DFT results

HfTa in Cmmm was studied in RPBE, where its density of states within about 0.2 eV of the Fermi level equals 1.569 states/eV per atom and its mean Fermi velocity equals 4.275 10⁵ m/s.
antiperovskite GaCr3N was studied in WC, where its density of states within about 0.2 eV of the Fermi level equals 1.010 states/eV per atom.
TiSnC2 in R-3m, no. 166 (-2.4% (0001) biaxial strain) was studied in GGA-PBEsol, where its density of states within about 0.2 eV of the Fermi level equals 0.228 states/eV per atom, its mean Fermi velocity equals 5.331 10⁵ m/s, its energy relative to the unstrained cell equals 21.70 meV/atom and its mean in-plane stress, positive in tension equals -12.19 GPa.
Within WC, AlTa in P4/mmm, no. 123 (in the VAl lattice) is found to have a density of states within about 0.2 eV of the Fermi level of 0.324 states/eV per atom.
Within MS2, CoRh in Pm-3m, no. 221 is found to have a density of states within about 0.2 eV of the Fermi level of 0.646 states/eV per atom, a mean Fermi velocity of 5.030 10⁵ m/s, a spin polarisation near the Fermi level of -67.43 % and a largest spin moment on one atom of 2.242 μB.
Within GGA-PBE, TiGe2 in I4/mmm is found to have a density of states within about 0.2 eV of the Fermi level of 0.925 states/eV per atom, a mean Fermi velocity of 4.216 10⁵ m/s and an energy relative to the Fddd structure of 164.7 meV/atom.
Within GGA-PBEsol, TiWCN in R3m is found to have a density of states within about 0.2 eV of the Fermi level of 0.340 states/eV per atom and a mean Fermi velocity of 6.208 10⁵ m/s.
Zn2HgSe3 in Immm, no. 71 (under 7.5 GPa pressure) was studied in GGA-PBEsol, where its density of states within about 0.2 eV of the Fermi level equals 0.343 states/eV per atom.